Hf2FeAl3 (Pmna) was studied in r2SCAN, where its theoretical density equals 8.35 g/cm3, its decomposition energy (negative if stable) equals -19 meV per atom, its cohesive energy per atom equals 5.20 eV atom⁻¹ and its electronic DOS g(EF) equals 0.59 per eV per atom.
Measurements on CoS (P63/mmc) find a density of 5.95 g/cm³ and a cohesive energy of 4.1 eV per atom. cubic cobalt(II) sulfide (#216) (without spin polarization) was studied in r2SCAN, where its theoretical density equals 5.06 g/cm3, its cohesive energy per atom equals 4.12 eV atom⁻¹ and its electronic DOS g(EF) equals 1.125 per eV per atom.
Within r²SCAN+rVV10, NiSe4 (P21) is found to have a theoretical density of 5.66 g/cm3, a decomposition energy (negative if stable) of 33 meV per atom, a cohesive energy per atom of 3.32 eV atom⁻¹ and an electronic DOS g(EF) of 0.14 per eV per atom.
In experiments on FeO (cubic, Fm-3m), the density is 5700 kg/m³ (298 K). monoclinic iron(II) oxide (#15) was studied in r²SCAN+U, where its theoretical density equals 5.79 g/cm3.
orthorhombic Al2CoSe4 (#33) was studied in r²SCAN+rVV10, where its theoretical density equals 4.32 g/cm3, its decomposition energy (negative if stable) equals 9 meV per atom and its cohesive energy per atom equals 4.12 eV atom⁻¹.
monoclinic V2La2Ge3 (#10) was studied in r2SCAN, where its theoretical density equals 6.60 g/cm3, its decomposition energy (negative if stable) equals 58 meV per atom, its cohesive energy per atom equals 4.78 eV atom⁻¹ and its electronic DOS g(EF) equals 0.61 per eV per atom.
tetragonal InMgLaTe4 (#82) was studied in r²SCAN+rVV10, where its theoretical density equals 5.59 g/cm3, its decomposition energy (negative if stable) equals 101 meV per atom and its cohesive energy per atom equals 3.70 eV atom⁻¹.
orthorhombic Ir2CaO5 (#58) was studied in r2SCAN, where its theoretical density equals 9.16 g/cm3, its decomposition energy (negative if stable) equals 42 meV per atom, its cohesive energy per atom equals 5.32 eV atom⁻¹ and its electronic DOS g(EF) equals 0.32 per eV per atom.
orthorhombic NiFeB (#69) was studied in r2SCAN, where its theoretical density equals 7.85 g/cm3, its decomposition energy (negative if stable) equals 14 meV per atom, its cohesive energy per atom equals 5.42 eV atom⁻¹ and its electronic DOS g(EF) equals 0.42 per eV per atom.
orthorhombic CoMn3ZrSc (#38) was studied in r2SCAN, where its theoretical density equals 6.41 g/cm3, its decomposition energy (negative if stable) equals 34 meV per atom, its cohesive energy per atom equals 4.20 eV atom⁻¹ and its electronic DOS g(EF) equals 0.79 per eV per atom.
Within r²SCAN+rVV10, triclinic Hg3MgO4 (#2) is found to have a theoretical density of 9.89 g/cm3 and a cohesive energy per atom of 3.00 eV atom⁻¹.
Within r²SCAN+U, triclinic Ti2MnGeO6 (#1) is found to have a theoretical density of 4.35 g/cm3 and a decomposition energy (negative if stable) of 92 meV per atom.
Within r2SCAN, InC (C2/m) is found to have a theoretical density of 6.27 g/cm3, a cohesive energy per atom of 4.31 eV atom⁻¹ and an electronic DOS g(EF) of 0.255 per eV per atom.
Within r²SCAN+rVV10, orthorhombic FeY4As4O (#59) is found to have a theoretical density of 5.61 g/cm3, a decomposition energy (negative if stable) of 131 meV per atom, a cohesive energy per atom of 5.50 eV atom⁻¹ and an electronic DOS g(EF) of 0.07 per eV per atom.
Within r²SCAN+rVV10, orthorhombic GaCu5O3S (#29) is found to have a theoretical density of 5.70 g/cm3, a decomposition energy (negative if stable) of 121 meV per atom, a cohesive energy per atom of 4.27 eV atom⁻¹ and an electronic DOS g(EF) of 0.04 per eV per atom.
Within r2SCAN, orthorhombic Tl4Pd11NiH3 (#47) is found to have a theoretical density of 12.69 g/cm3, a cohesive energy per atom of 3.65 eV atom⁻¹ and an electronic DOS g(EF) of 0.193 per eV per atom.